Computed values

With PBEsol, we obtain for SrPdF6 in Fm-3m (+1% biaxial strain in the (001) plane) a strain energy E<sub>s</sub> of 1.620 meV per atom and an average in-plane stress (tensile positive) of 1.274 GPa.

Calculations on ZnSiN2 in R-3m (+1% uniaxial strain along [11-20]) with LDA yield a strain energy E<sub>s</sub> of 1.325 meV per atom and a uniaxial stress (tension positive) of 5.004 GPa.

With SevenNet-l3i5+D3(BJ) (machine-learned potential), we obtain for silicon monophosphide (SiP) in R3m (+3% uniaxial strain along [1-100], other dimensions held) a strain energy E<sub>s</sub> of 8.261 meV per atom and a uniaxial stress (tension positive) of 4.388 GPa.

Calculations on rhombohedral lanthanum gallium oxide (+3.6% uniaxial strain along [1-100]) with PET-OMat-S (machine-learned potential) yield a strain energy E<sub>s</sub> of 9.146 meV per atom and a uniaxial stress (tension positive) of 6.540 GPa.

With LDA, we obtain for Pb<sub>4</sub>CdSTe<sub>4</sub> in R-3m (+1% uniaxial strain along [1-100]) a strain energy E<sub>s</sub> of 0.501 meV per atom and a uniaxial stress (tension positive) of 0.546 GPa.

Calculations on ordered Sc<sub>0.5</sub>Al<sub>0.5</sub>N in C2/m (-1% uniaxial strain along [100]) with r²SCAN yield a strain energy E<sub>s</sub> of 1.567 meV per atom and a uniaxial stress (tension positive) of -4.805 GPa.

With GFN1-xTB (tight binding), we obtain for zirconium trisulphide (ZrS<sub>3</sub>) in P2<sub>1</sub>/m (+1% uniaxial strain along [100]) (remark: doubtful: it relaxed to a cell whose proportions differ from the given one's by over 8%) a strain energy E<sub>s</sub> of 0.554 meV per atom and a uniaxial stress (tension positive) of 0.911 GPa.

Calculations on hexagonal-diamond Ge in P63/mmc (+2.4% biaxial strain in the (0001) plane, other dimensions held) with Tersoff (force field) yield a strain energy E<sub>s</sub> of 15.04 meV per atom and an average in-plane stress (tensile positive) of 4.204 GPa.

With GFN1-xTB (tight binding), we obtain for wurtzite GaN in P63mc (+2% biaxial strain in the (10-10) plane) a strain energy E<sub>s</sub> of 6.248 meV per atom and an average in-plane stress (tensile positive) of 3.754 GPa.

With PET-OMat-S (machine-learned potential), we obtain for Mg2Zn3CdS2Se4 in P1 (-4.5% biaxial strain in the (100) plane) a strain energy E<sub>s</sub> of 32.97 meV per atom and an average in-plane stress (tensile positive) of -5.023 GPa.

Calculations on dialuminum triselenide (Al<sub>2</sub>Se<sub>3</sub>) in Cc (-2% biaxial strain in the (001) plane) with PET-MAD-S 1.6 (machine-learned potential) yield a strain energy E<sub>s</sub> of 5.071 meV per atom and an average in-plane stress (tensile positive) of -1.690 GPa.

With PET-MAD-S 1.6 (machine-learned potential), we obtain for Na2LiTlI4 in Cmmm (+0.5% biaxial strain in the (010) plane) a strain energy E<sub>s</sub> of 0.200 meV per atom and an average in-plane stress (tensile positive) of 0.189 GPa.

With PBEsol, we obtain for marcasite ferrous disulfide (-0.75% biaxial strain in the (001) plane) a strain energy E<sub>s</sub> of 1.907 meV per atom and an average in-plane stress (tensile positive) of -2.977 GPa.

With PBEsol, we obtain for zinc-blende cadmium monosulfide (-1% uniaxial strain along [001]) a strain energy E<sub>s</sub> of 0.210 meV per atom and a uniaxial stress (tension positive) of -0.268 GPa.

Calculations on B<sub>2</sub>NP in Pmn2<sub>1</sub> (-1.5% uniaxial strain along [010]) with PBEsol+D3 yield a strain energy E<sub>s</sub> of 3.474 meV per atom and a uniaxial stress (tension positive) of -8.709 GPa.

With PET-OMat-S (machine-learned potential), we obtain for Zr<sub>2</sub>InN MAX phase (-0.75% biaxial strain in the (0001) plane) a strain energy E<sub>s</sub> of 1.537 meV per atom and an average in-plane stress (tensile positive) of -1.847 GPa.